Calculated properties

cubic calcium fluoride (Fm-3m, No. 225), cubic fluorite phase, [110] tensile loading, zero lateral and shear stresses by PBEsol (remark: the same calculation in r2SCAN missed its lab check; in r2SCAN an instability sets in before the peak) => ideal tensile strength (ITS, first local maximum in true stress) 11.6 GPa
amorphous In-Ga-Zn oxide (In:Ga:Zn = 1:3:6), O atom (neighbours Ga at 1.93 Å (which has 4 O), Zn at 1.96 Å (3 O), Zn at 1.97 Å (4 O), In at 2.25 Å (6 O); 2.26 Å from the defect) at an O vacancy (charge 0; the missing O was bonded to 2 In, 1 Ga and 1 Zn; nearest metals Zn at 1.8 Å, In at 1.8 Å, Ga at 2.3 Å, In at 2.6 Å and Zn at 3.3 Å) by LAK on r2SCAN geometries (remark: such values missed their lab check; a learned potential made the glass; it may ionize in a larger cell; the sign means little, as η is near 1) => ¹⁷O quadrupole coupling C_Q (eQV_zz/h) -1.78 MHz, quadrupole asymmetry parameter η 0.89
C at the Σ3(112)[1-10] symmetric tilt GB in fcc Rh, interstitial segregant, 2.83 atoms/nm² of boundary by r2SCAN + Landauer transport (remark: this method missed its lab check on pure metals' clean boundaries; may not be converged) => additional specific resistance due to the solute 0.013 fΩ m², Sharvin-corrected specific resistance 0.380 fΩ m², electron reflection coefficient R (mean) 46.8 %, Landauer conductance per unit area 1.230 ×10¹⁵ S/m²
O vacancy in the vicinity of the a-InGa₃Zn₂O₈/a-HfO₂ interface, 4.0 Å from interface 2 in a-InGa₃Zn₂O₈, coordinated by 1 Ga and 3 In by HSE06 (remark: one site in one model) => spin-only total magnetic moment of the supercell, charge state +2 0.00 μ_B, smallest Ga-In spacing across the vacancy for defect charge +2 3.50 Å